First-principles data

1. (010) monoclinic Ge2Sb2Te5 surface [Cm], 6.0 Å thick film: DFT-r2SCAN average nearest-neighbor distance 2.755 Å, vertical distance between the film's topmost and bottommost nuclei 3.446 Å, smallest interatomic separation 2.690 Å
2. PbF4 [I4/mmm], sheet, 2 layers: r²SCAN+D3(BJ) electron affinity (EA) 8.0 eV
3. ZrSnS2Se2, neutral S vacancy in a sheet, 36-atom cell, from the pure elements: DFT-r2SCAN (remark: doubtful: it includes the strain energy of another functional's geometry) formation energy 1.0 eV
4. (110) tetragonal YInN2 surface [P4/mmm], 4.8 Å thick film: DFT-PBEsol E_surf 0.9 J/m2